compound  symmetry  case  method  remark  result
clean (0001) facet of α-Al₂O₃  -  reaction AlCl3(N2H4)* + N2H4(g) → AlCl3(N2H4)2* at a top Al atom (originally bonded to 3 O), 1.37 nm² cell  RPBE//r2SCAN+rVV10  not checked against measurements; a state may be metastable  ligand uptake energy (negative = exothermic) -1.47 eV
substitutional Ni on the Al site at the Σ7(321)[1̄11] symmetric tilt grain boundary in CsCl-type RuAl  -  3.0 solute atoms per nm²  PBEsol + Landauer transport  the same calculation in r2SCAN missed its lab check on pure metals' clean boundaries; may not be converged  solute contribution to the specific grain boundary resistance 0.18 fΩ m²; area-normalized resistance 1.25 fΩ m²; electron reflection coefficient R (mean) 63.2 %; Landauer G/A 0.5043 ×10¹⁵ S/m²
hydroxyl-covered β-Ga₂O₃(010) (terminal OH: 5.8/nm², bridging OH: 5.8/nm²) after an uptake of 2.9 HF/nm²  -  reaction HF(g) → HF(surface, split or whole), 1.37 nm² cell  rev-vdW-DF2//r2SCAN+rVV10  not checked against measurements; the starting surface has a lower form  cumulative average reaction energy up to this coverage, starting from zero -1.17 eV; mean energy of reaction for raising the coverage from 1.5 per nm² to this value -1.09 eV
B₂H₆ adsorbed on the clean m-HfO₂(001) surface  -  coverage 0.95 per nm², intact  r2SCAN+rVV10  the surface is metastable, as it has a lower form; at best metastable, as a reacted form is lower in r2SCAN+rVV10; a bond of the surface opens  surface deformation energy 0.30 eV; distortion energy of the adsorbate, E_dist,ads 0.09 eV; ΔE_int of the deformed adsorbate and slab -1.30 eV; nonlocal correlation contribution to the adsorption energy (dispersion) -0.27 eV
the reaction CH3CH2OH* → CH2CH2OH* + H* on Ru(0001) precovered with 1.9 (Cp) per nm²  -  1.59 nm² cell  optB88-vdW//rev-vdW-DF2  not checked against measurements  energy change of the surface reaction, each species adsorbed on its own -0.06 eV
α-quartz GeO2  P3121  Y on Ge's site next to Y on Ge's site, charge -1, spin 1/2, about C1 symmetry, nucleus: O with 2 Ge at 1.77 to 1.93 Å and 1 Y at 2.37 Å, part of the defect, 2.42 Å from the atom with the most spin  PBEsol on HSE06 geometries  this charge is never the stable one; the sign means little, as η is near 1  ¹⁷O CQ -5.43 MHz
single Hf atom on freestanding 1T-TiS₂ monolayer with two S vacancies at nearest sites on opposite faces  -  where it lands  r2SCAN+rVV10  -  net atomic charge of Hf from Bader analysis 1.43 e; shortest hafnium–sulfur distance 2.41 Å; shortest hafnium–titanium distance 2.83 Å
germanium (100) surface in the 2×1 reconstruction with one hydrogen atom at each end of every dimer  -  etch step (*Ge)GeF3 → *GeF + GeF2(g) (GeF2 leaving; once the site has reacted with 2 HF), 1.28 nm² cell  r2SCAN+rVV10  its k-points omit Γ, so the gap may be too wide  highest occupied level of the slab relative to the vacuum level before reaction -5.47 eV; position of the slab's lowest empty level prior to reaction, with the vacuum level set to zero -3.99 eV
β-Si₃N₄(101̄0) after adsorption of 3.0 hydrogen atoms per nm² on the clean surface  -  1.32 nm² cell  r2SCAN+rVV10  a rebuilt layer, which a real surface needn't reach  q_N from Bader analysis before modification, averaged over surface N that will bond to 1 added H -2.28 e; avg. Bader partial charge, surface N carrying 1 added H, after modification -2.04 e; mean N–Si back-bond length before modification, for back bonds that stay intact, surface N bonded to 1 of the added H 1.614 Å; mean d(N–Si) of intact back bonds, post-modification, surface N with 1 added H 1.693 Å
amorphous oxide with a metal composition of In:Ga:Zn = 1:4:1  -  O atom (of a hydroxyl; neighbours Ga at 1.87 Å (which has 4 O), In at 2.24 Å (6 O), Zn at 2.49 Å (4 O); H at 0.973 Å; 0.97 Å from the defect) at interstitial H (charge +1; as a hydroxyl; nearest metals Ga at 2.3 Å, Ga at 2.6 Å, In at 2.7 Å, Zn at 3.0 Å and Ga at 3.2 Å)  r²SCAN  not checked against measurements; a learned potential made the glass; without the cell's charged background, about 0.2 eV higher per unit of positive charge; with the core hole its sign may differ  initial-state ΔBE(O 1s) vs. the O mean in the defect-free film 1.62 eV; initial-state O 1s core-level shift (CLS) from the same atom's binding energy in the pristine structure 1.82 eV
P21/c monoclinic HfO₂ in which Se occupies 3.12% of the anion sites  -  stress-free, Hf32O62Se2 cell  r²SCAN  not checked against measurements  min(apc, bpc, cpc) 5.146 Å; middle pseudocubic lattice parameter 5.255 Å; maximum pseudocubic lattice parameter 5.259 Å
a-Ga-Zn-O (cation ratio Ga:Zn = 1:1)  -  Ga atom (bonded to 4 O; 3.97 Å from the defect) at an O vacancy holding one H (charge +1; as H on metal; the missing O was bonded to 2 Ga and 1 Zn; nearest metals Zn at 1.9 Å, Ga at 2.0 Å, Ga at 3.1 Å, Zn at 3.3 Å and Zn at 3.5 Å)  LAK on r2SCAN geometries  such values missed their lab check; a learned potential made the glass  gallium-71 quadrupolar coupling C_Q -15.7 MHz
gas-phase formation of Ti(CH₃)Br₃ and Ga(CH₃)₂Br from TiBr₄ and Ga(CH₃)₃ via ligand exchange  -  -  PBE0-D3(BJ)//ωB97X-D3(BJ)  not checked against measurements  ΔHr(T = 298 K) -1.7 kJ mol⁻¹
reaction Ti(CH3)Cl3* → Ti(CH2)Cl3* + H* on Al-terminated γ-TiAl(110) precovered with 8.8 CH3 per nm²  -  1.37 nm² cell  harmonic transition-state theory on r2SCAN+rVV10//rev-vdW-DF2  the same calculation in rev-vdW-DF2 missed its lab check on clean surfaces' barriers; the layer has a lower arrangement that the search missed; the surface itself rearranges; the search may have missed a lower arrangement of the layer; may include a further rebuilding of the surface; the layer is metastable; any barrier to entering the layer is left out; only an estimate, as no saddle converged; the slab's lower magnetic state isn't used; may be too fast, as any rise to the separated fragments isn't counted  log₁₀ of the reaction probability per gas-surface collision at 300 °C, without blocking by the layer -4.6
homogeneous gas-phase protolytic reaction between MoO₂(OH)Br and H₂O producing MoO₂(OH)₂ and HBr  -  -  transition-state theory with Eckart tunneling on PBE0-D3(BJ)//ωB97X-D3(BJ)  the same calculation in ωB97M-V missed its lab check on rates  log10 k at 100 °C (high-pressure limit, k in cm³ molecule⁻¹ s⁻¹) -19.9; log10 k at 200 °C (high-pressure limit, k in cm³ molecule⁻¹ s⁻¹) -18.6; log10 k at 300 °C (high-pressure limit, k in cm³ molecule⁻¹ s⁻¹) -17.7; log10 k at 400 °C (high-pressure limit, k in cm³ molecule⁻¹ s⁻¹) -17.1
AlSc  Pm3̄m  freestanding nanowire (growth direction [111], diameter 1.26 nm), 38 atoms per repeat, as Al19Sc19  r²SCAN  -  fraction of bulk bonds broken in the ideal cut (bond cutoff 3.51 Å) 23 %; fraction of undercoordinated atoms in the ideal bulk-cut structure 63 %
entrance-channel complex of the gas-phase PtCl₂(CO) + HF → PtHCl₂F(CO) oxidative addition  -  singlet  ωB97X-D3(BJ)  -  F–H distance (bond broken in the reaction) 0.97 Å; F–H Mayer BO (bond cleaved in the reaction) 0.83; separation of the platinum and fluorine atoms between which the reaction forms a bond 2.17 Å; Mayer bond order for the platinum–fluorine bond established in the course of the reaction 0.26; separation of the platinum and hydrogen atoms between which the reaction forms a bond 2.39 Å; Mayer bond order for the platinum–hydrogen bond established in the course of the reaction 0.00
surface reaction AlCl₃* → AlCl₂* + Cl* on NiAl (110), Al/Ni-terminated, carrying 3.0 EtCp per nm² beforehand  -  1.64 nm² cell  harmonic transition-state theory on optB88-vdW//rev-vdW-DF2  the same calculation in rev-vdW-DF2 missed its lab check on clean surfaces' barriers; may be too fast, as any rise to the separated fragments isn't counted  log₁₀ of the forward rate constant kf (s⁻¹) at 200 °C 7.0; log₁₀ of the forward rate constant kf (s⁻¹) at 300 °C 8.0; log₁₀ of the forward rate constant kf (s⁻¹) at 400 °C 8.7
homogeneous gas-phase protolytic reaction between In(CH₃)I₂ and HI producing InI₃ and CH₄  -  -  ωB97M-V//ωB97X-D3(BJ)  this method missed its lab check on activation energies  ΔH‡(298 K) relative to separated reactants on the singlet surface 53.5 kJ mol⁻¹
SiO2 on the polar faces of 4H-SiC (model 4)  -  Si atom (bonded to 3 C at 1.84 to 1.87 Å and 1 O at 1.85 Å; bonded to the added O; 3.3 Å into the 4H-SiC from the interface at the Si face (0001) of 4H-SiC) at a regular C-C bond with added O (charge +2; 0.9 Å into the 4H-SiC from the interface at the Si face (0001) of 4H-SiC) in a stack  HSE06 ΔSCF  atoms' shifts narrowly missed their lab check; one small model of the interface; atoms move off their sites; the passivant doesn't stay bonded at the defect; a bond of the stack has broken; the named bond stays whole, and another breaks; the frozen core made Si's shifts 12% too large in test molecules  Si 2p core-level shift (CLS) referenced to the average binding energy inside the 4H-SiC with the defect absent 1.98 eV
non-crystalline Al₂O₃ on the (2̄01) plane of beta-phase Ga₂O₃  -  O atom (bonded to 1 H at 1.00 Å and 2 Al at 1.76 to 1.80 Å; bonded to the added H; 1.2 Å into the amorphous Al2O3 from the interface) at an O vacancy with added H (charge +3; 1.6 Å into the amorphous Al2O3 from the interface) in a stack  r2SCAN ΔSCF on HSE06 geometries  atoms' shifts narrowly missed their lab check; one small model of the interface; the glass has partly ordered; includes a wider rearrangement of the stack; atoms move off their sites; the passivant doesn't stay bonded at the defect; includes this model's interface dipole  total O 1s core-level shift referenced to the mean line of defect-free β-Ga₂O₃ 2.67 eV
substrate-free ZrO₂ film 6 cation layers thick, cut parallel to the (010) plane of the non-polar Pbcn crystal  -  indexed on a 5.0 × 5.6 × 5.2 Å cell, with 1 H2O taken up on each face per 26 Å² cell  LDA on r2SCAN+rVV10 geometries  the same calculation in r2SCAN+rVV10 missed its lab check; the Pbcn crystal isn't quite a minimum; it may have no barrier to the lower form; only metastable  specific surface energy (mean of both faces, relative to the crystal and free H2O at 0 K) 0.57 J/m²
cleavage of the Si–O bond in Si(CH₃)₂(OH)-OSiH₃, a molecular model of low-k organosilicate glass, by aqueous HF + H₃O⁺  -  3 further explicit waters, etchant at 1 mol/L, its parts already together, direct path with no adduct  ωB97M-V/C-PCM//B3LYP-D4  this method missed its lab check  Gibbs free energy of the reactant complex relative to the separated reactants at 25 °C 20.0 kJ mol⁻¹; G(TS) − G(separated reactants) for Si–F bond making, Si–O bond breaking and 2 H transfers at 25 °C 80.8 kJ mol⁻¹
bixbyite In2O3  Ia-3  Hf on In's site next to Zn on In's site, charge +1, spin 1/2, on the In site with 6 O at a mean 2.19 Å and the In site with 6 O at a mean 2.19 Å, about C1 symmetry, nucleus: O with 1 Zn at 2.06 Å and 3 In at 2.24 to 2.34 Å, 2.6 Å from the atom with the most spin  r2SCAN on HSE06 geometries  a lower, rearranged state exists  ¹⁷O CQ -5.80 MHz; spin density integrated over the atom's Voronoi cell 0.319 electrons
clean Mo(110)  -  C atom (bonded to O and Cr, and to 3 Mo of the surface; one of 3 alike) of intact adsorbed Cr(CO)6, coverage 0.89 per nm²  r2SCAN on r2SCAN+rVV10 geometries  -  ground-state Bader charge of C -0.17 e; QTAIM charge of C in the presence of the core hole, including the hole's charge -0.71 e; core-hole-induced increase in the adsorbate's Bader electron count (overestimates CT) 1.06; spread of the C 1s initial-state shifts across like atoms (highest minus lowest) 0.10 eV
TS-4 in the aqueous HF₂⁻ etching of silicon nitride, modelled as Si-N bond cleavage in the Si(NH₂)₂F-NHSiH₃ cluster  -  6 further explicit waters, etchant at 1 mol/L, associative path; at this point: 2 H transfers  B3LYP-D4/C-PCM  -  interatomic distance r(Si-N) for the bond to the departing group 1.945 Å; imaginary-mode frequency νi (magnitude) 974 cm⁻¹
AbC CbA-derived ZrSSe/HfSe₂ bilayer with the upper ZrSSe layer translated by 7/12 of the long diagonal, S-Zr-Se from the bottom  -  sites lettered from the bottom, anions in capitals, strained to a common lattice, AbC AcB is at 1/3  r2SCAN+rVV10  not checked against measurements  energy measured from that of the AbC AcB stacking sequence 4.68 meV per unit cell; d_int (distance between the layers' facing atomic planes) 3.177 Å; potential step (top vacuum minus bottom vacuum) -110.3 mV
CuAu-I ordered InGaAs2  P-4m2  Ta on Ga's site, In and Ga in alternate (001) planes (the real alloy is mostly random), charge +2, atom: As with 1 Ta at 2.47 Å, 1 Ga at 2.56 Å and 2 In at 2.70 Å, 2.5 Å from the defect  PBEsol ΔSCF on r2SCAN geometries  such values missed their lab check; one k-point can split like atoms by about 0.3 eV; less sure, as charge may have moved towards the hole  EB(As 3d) − EB(As 3d, perfect crystal) 0.42 eV
rhombohedral perovskite lanthanum aluminium oxide  -  silicon interstitial defect (Siᵢ)  DD-RSH-CAM  -  shortest Si–O bond length, q = +4 1.57 Å; shortest Si–O bond length, q = +2 1.77 Å; shortest Si–O bond length, q = +1 1.84 Å; shortest Si–O bond length, q = 0 1.85 Å
Al-doped polar orthorhombic Hf₀.₂₅Zr₀.₇₅O₂ (Pca2₁) with Al on 12.5% of cation sites and charge-compensating vacancies on 3.12% of O sites  -  stress-free, one quasi-random Zr21Hf7Al4O62 cell, single domain, axis 1 the long one and 3 along the polarization as counted from fluorite  PBEsol  not checked against measurements; a more distorted form of the stress-free polar phase is lower  stiffness matrix element C44 71 GPa; stiffness matrix element C55 41 GPa; stiffness matrix element C66 80 GPa
CH₃CH₂I* dissociation to CH₂CH₂I* + H* on CO/Ir(111) with 7.8 CO species/nm²  -  1.03 nm² cell  rev-vdW-DF2  this method missed its lab check on clean surfaces' barriers; the barrier may be too high, as the path starts above the reactants' lowest state; the layer rearranges into a higher form than its reference, and a lower one may exist  apparent activation barrier, referenced to the gas-phase reactant 0.86 eV; transition-state energy relative to that on the clean surface, both referenced to the gas phase 1.82 eV
diffusion of the pair of substitutional As and a vacancy on Si sites along the (110) twin boundary in MnP-type NiSi  -  -  RPBE  not checked against measurements  migration energy along [001] 1.80 eV; migration energy along [11̄0] 1.80 eV; lowest-direction migration energy relative to bulk 0.41 eV; migration barrier in the easiest direction minus the bulk's, plus the segregation energy -0.28 eV